Simulation summary

[GGA-PBEsol] KAgTe [P4/nmm]: hole mass (harmonic mean over directions) = 0.294 m_e, shear modulus (Hill average) = 12.04 GPa, Young's modulus (Hill average) = 31.31 GPa, elastic constant C11 = 52.68 GPa, elastic constant C12 = 8.28 GPa
[r²SCAN+D3(BJ)] PbSi5C6 [P-4m2, #115] (remark: doubtful): hole mass (harmonic mean over directions) = 0.845 m_e